| formula | space group | case | theory | remark | result |
|---|---|---|---|---|---|
| aqueous reaction with reactants SiH(CH3)3 and H2O and products Si(OH)(CH3)3 and H2 | - | undissociated molecules at 1 mol/L in pure water, no explicit solvent | r2SCAN-D4/SMD//B3LYP-D4 | checked against only a few measurements | Gibbs free energy of reaction at 25 °C -82.6 kJ/mol |
| Si3N4 on polar-face Al0.25Ga0.75N | - | N atom (bonded to 2 Si at 1.60 to 1.64 Å with an angle of 131°; 1.8 Å from the defect's centre; 3.7 Å into the amorphous Si3N4 from the interface at the N face (000-1) of Al0.25Ga0.75N) at an N vacancy (charge -1; 2.3 Å into the amorphous Si3N4 from the interface at the N face (000-1) of Al0.25Ga0.75N) in a stack | PBEsol ΔSCF on HSE06 geometries | atoms' shifts narrowly missed their lab check; one small model of the interface; includes a wider rearrangement of the stack; a bond of the stack has broken; a lower structure may be missing; includes this model's interface dipole | ΔE_B(N 1s) with respect to the mean E_B inside the Al0.25Ga0.75N without the defect -1.64 eV; initial-state part of ΔE_B(N 1s) w.r.t. the mean E_B of interior sites in Al0.25Ga0.75N with the defect absent -2.08 eV; total N 1s BE shift minus its initial-state part (ref. mean line inside defect-free Al0.25Ga0.75N) 0.44 eV |
| cobalt | #194 | freestanding nanowire (growth direction [0001], diameter 1.34 nm), 54 atoms per repeat | RPBE on rescaled PBEsol geometries | not checked against measurements | energy per atom relative to the bulk crystal at 0 K 0.437 eV/atom; excess energy per unit nominal surface area at 0 K 2.16 J/m² |
| NiSi | Pnma | Pt-N pair (Pt on Ni's site and N off-centre on a vacant Ni site), MnP type structure, 96-site supercell, 3.56 Å apart, on lattice sites 3.85 Å apart, sharing 1 host neighbour, N beside 3 Si and 1 Ni | PBEsol on rescaled r2SCAN geometries | not checked against measurements; may include binding to the vacancy beside N | binding energy E_b (positive values indicate an attractive interaction) 0.046 eV |